Simulation summary

Task: estimate the r2SCAN+rVV10 result for tetragonal YSi₂(001) on kesterite Cu₂ZnSnS₄(100).
Answer: shortest nearest-neighbor distance across the interface 2.19 Å and interfacial dipole shift -0.406 eV

Q: What does HSE06 with spin–orbit coupling give for AlAs0.4375Sb0.5625/InAs0.875P0.125 on In0.5Al0.5As(001)?
A: The band offset CBM(InAs₀.₈₇₅P₀.₁₂₅) − CBM(AlAs₀.₄₃₇₅Sb₀.₅₆₂₅) is -0.998 eV, the band offset VBM(AlAs₀.₄₃₇₅Sb₀.₅₆₂₅) − VBM(InAs₀.₈₇₅P₀.₁₂₅) is -0.0180 eV, the calculated band gap Eg of AlAs₀.₄₃₇₅Sb₀.₅₆₂₅ is 1.46 eV and the calculated band gap Eg of InAs₀.₈₇₅P₀.₁₂₅ is 0.448 eV.

Task: estimate the r2SCAN+rVV10 with HSE06 band edges result for a cubic CdTe(110)/trigonal CdAs₂O₆(101̄1) heterostructure.
Answer: band offset VBM(CdTe) − VBM(CdAs₂O₆) 3.32 eV and band offset CBM(CdTe) − CBM(CdAs₂O₆) 0.386 eV

Q: What does r2SCAN+rVV10 with HSE06 band edges give for arsenene on PtO2 (remark: this method failed a lab check: barrier for holes)?
A: The band offset VBM(PtO₂) − VBM(arsenene) is -2.28 eV.

Q: What does r2SCAN+rVV10 give for P42/mnm FeF2(110) on P42/mnm SnO2(110)?
A: The work per unit area to separate the interface into two free surfaces is 2.35 J m⁻², the shortest nearest-neighbor distance across the interface is 1.92 Å and the interfacial dipole shift is -1.63 eV.

Q: What does r2SCAN+rVV10 with HSE06 band edges give for a monoclinic Al₂O₃(100)/cubic SrTiO₃(110) heterostructure, lattice match 2?
A: The band offset VBM(Al₂O₃) − VBM(SrTiO₃) is 0.404 eV and the band offset CBM(Al₂O₃) − CBM(SrTiO₃) is 3.71 eV.

Q: What does r2SCAN+rVV10 give for cubic TiW(110) [bcc (110)] on tetragonal CdZnTe₂(100) [zincblende (110)], lattice match 4 (remark: this method failed a lab check: work of separation)?
A: The work per unit area to separate the interface into two free surfaces is 1.99 J m⁻².

Task: estimate the r2SCAN+rVV10 with HSE06 band edges result for a hexagonal CuScO₂(112̄2)/tetragonal BaTiO₃(110) heterostructure, lattice match 2.
Answer: band offset VBM(CuScO₂) − VBM(BaTiO₃) 2.39 eV and band offset CBM(CuScO₂) − CBM(BaTiO₃) 2.76 eV

Task: estimate the r2SCAN+rVV10 result for zinc-blende AlSb(110) on cubic LiBr(110), lattice match 2.
Answer: work per unit area to separate the interface into two free surfaces 0.328 J m⁻², shortest nearest-neighbor distance across the interface 2.49 Å and interfacial dipole shift 1.09 eV

Task: estimate the r2SCAN+rVV10 result for hexagonal Ru(0001) on tetragonal Ba₄As₂O(110).
Answer: shortest nearest-neighbor distance across the interface 2.49 Å and interfacial dipole shift 3.22 eV

Q: What does r2SCAN give for CuNbTe2 [P63mc]?
A: The weight gain in the first step of magnesium uptake is 3.9 %.

Q: What does r2SCAN give for an IrNb gate electrode on amorphous HfO₂ (remark: a learned potential made the glass; this method failed a lab check: effective work function on HfO₂)?
A: The effective gate work function φm,eff is 3.98 eV.

Task: estimate the HSE06 with spin–orbit coupling result for the MgₓZn₁₋ₓO (x = 0.25)–CdₓZn₁₋ₓO (x = 0.0625) heterointerface, (101̄0) orientation, at the in-plane lattice constant of GaN (remark: this method failed a lab check: barrier for holes).
Answer: band offset VBM(Mg₀.₂₅Zn₀.₇₅O) − VBM(Cd₀.₀₆₂₅Zn₀.₉₃₇₅O) -0.273 eV

Task: estimate the r2SCAN+rVV10 result for bcc Mo(100) on monoclinic ScTaO₄(010).
Answer: shortest nearest-neighbor distance across the interface 2.10 Å and interfacial dipole shift 0.518 eV

Q: What does r2SCAN+rVV10 with HSE06 band edges give for a fergusonite GdNbO₄(010)/M'-GdTaO₄(010) heterostructure (remark: 4f levels left out)?
A: The band offset VBM(GdNbO₄) − VBM(GdTaO₄) is -0.0368 eV and the band offset CBM(GdNbO₄) − CBM(GdTaO₄) is -0.452 eV.

Q: What does r2SCAN+rVV10 give for P21/m Ir4Si5(001) on P63/mmc YCuO2(11-20), fit 2?
A: The shortest nearest-neighbor distance across the interface is 1.69 Å and the interfacial dipole shift is 1.46 eV.